Calculated properties

Task: estimate the transition-state theory on PBEsol with r²SCAN+rVV10's prefactor result for a single tantalum atom on the (110) face of copper (remark: the same calculation in r2SCAN+rVV10 missed its lab check on barriers; the adatom is metastable, as it's lower once it enters or rearranges the surface; the prefactor is assumed, and may be tenfold off; only a scale, as the barrier is under 3 kT).
Answer: atomic exchange rate per path, adatom with surface atom, at 25 °C 2.7e+11 s⁻¹, atomic exchange rate per path, adatom with surface atom, at 100 °C 4.5e+11 s⁻¹, atomic exchange rate per path, adatom with surface atom, at 250 °C 8e+11 s⁻¹ and atomic exchange rate per path, adatom with surface atom, at 400 °C 1.1e+12 s⁻¹